DFT results

| compound | symmetry | functional | remark | result |
|---|---|---|---|---|
| MgHfZn | P4/nmm | DFT (r2SCAN) | metallic, and in good metals electrons carry most of the heat | electronic thermal conductivity from the Wiedemann–Franz law at 300 K 24 W m⁻¹ K⁻¹; B/G 1.57; longitudinal elastic wave velocity (v_l) 4.15 km/s; transverse speed of sound 2.44 km/s; mean sound velocity v_m 2.70 km/s; Debye characteristic temperature 301 K; lower limit of lattice thermal conductivity 0.70 W m⁻¹ K⁻¹ |
| PdIn6 | P4/mmm | DFT (r2SCAN) | elastically unstable | ρ 7.69 g/cm^3 |
| Pu3Al | Pm-3m | DFT (r2SCAN) | - | electron occupation of the 6d subshell per plutonium atom 2.2; centroid of the occupied Pu 6d PDOS (E_F = 0) -1.70 eV; electron occupation of the 5f subshell per plutonium atom 5.4; centroid of the occupied Pu 5f PDOS (E_F = 0) -1.05 eV; electron occupation of the 3p subshell per aluminum atom 1.7; centroid of the occupied Al 3p PDOS (E_F = 0) -1.35 eV |
| ScTi2Pd8 | C2/m | DFT (r2SCAN) | - | wavelength of the reflectance dip 500 nm; dip reflectivity R_dip 53 % |
| CuCrHfSe4 | Imma | hybrid DFT (HSE06) | - | computed direct gap E_g^dir 0.73 eV |
| (NH4)2VOF4 | Pna21 | r2SCAN+U+rVV10 | - | elastic constant C11 50.6 GPa; elastic constant C12 29.1 GPa; elastic constant C13 20.0 GPa; elastic constant C22 63.6 GPa; elastic constant C23 28.7 GPa; elastic constant C33 67.6 GPa |
| CsTlCoCl6 | C2 | hybrid DFT (HSE06) | - | computed direct gap E_g^dir 3.41 eV; computed E_g (with SOC) 3.41 eV |
| Pd8In2Al | Immm | DFT (r2SCAN) | - | nearest-neighbour Pd–Al distance 2.43 Å; nearest-neighbour Pd–In distance 2.72 Å; distance between nearest palladium atoms 2.76 Å |